We ran r2SCAN+rVV10 on an N atom (bonded to 2 C and Hf, and to Si of the surface) of intact adsorbed Hf(NEtMe)4 on amorphous SiO$_{2}$ with a surface fluorine density of 4.1 nm⁻² (0.69 nm⁻² coverage) (remark: one small patch, and a learned potential made the glass; the surface is metastable, as it has a lower form) and found that its N-C bond distance is 1.49 Å, its N-Hf bond distance is 2.33 Å, its N(adsorbate)-Si(surface) bond distance is 1.88 Å and its z coordinate relative to the highest non-hydrogen atom of the slab without adsorbate is 0.6 Å.

When F on O's site next to a vacancy of Zr in ZrSiO4 (I41/amd) (in its lowest form at each charge) is calculated with r2SCAN meta-GGA (remark: not checked against measurements), the relaxation volume (charge state -3, electron reservoir at the VBM) is 9.3 Å^3, the trace of the relaxation volume tensor for q = -3, E$_{F}$ at the CBM is -4.0 Å^3, the slope of defect formation energy vs. (001) biaxial tensile strain, charge state -3, Fermi level at VBM is -85 meV/%, the strain derivative of the defect formation energy for uniaxial stress along [100] (tensile strain positive), charge state -3, E$_{F}$ at the VBM, minimum over defect orientations is -48 meV/% and the max. dE_f/dε over orientations (uniaxial stress ∥ [100], tensile ε > 0, q = -3, E$_{F}$ = E$_{VBM}$) is -33 meV/%.